formula & system & functional & lattice parameter a [angstrom] & c-axis lattice parameter [angstrom] & average distance from the dopant site to its 3 nearest neighbors [angstrom] & relative variation of the volume per atom [%] \\
\hline
beta-InSe & substitutional tin impurity at the selenium site (SnSe), 1/16 substitution & r2SCAN+D3(BJ) & 4.005 & 17.36 & 2.969 & 1.089 \\